First-principles data

When the (101) surface of U2O2Te (I4/mmm) (7.4 Å film) is calculated with GGA-PBEsol (remark: doubtful), the D(E) averaged from about 0.2 eV below to about 0.2 eV above E_F is 2.092 states/eV per atom and the near-E_F spin polarization is 96.84 %. When Ni₂MnSc₃ (P4/mmm) is calculated with MACE-MPA-0 (machine-learned potential), the second-order elastic constant C44 is 40.24 GPa, the Hill-averaged Poisson ratio is 0.270, the longitudinal sound velocity v_l (polycrystalline) is 4.750 km/s, the polycrystalline shear wave velocity is 2.668 km/s and the Θ_D (elastic) is 348.1 K. We ran MS0 on Bi₄Sc₂Ba₃ (C2/m) (remark: doubtful: it includes the strain energy of another functional's geometry) and found that its formation energy is -0.87 eV atom⁻¹. When Ag₁₀Pd₇Cu (P1) (well-separated dopants) is calculated with EAM (force field), the energy of the pair relative to the two isolated defects is -0.014 eV.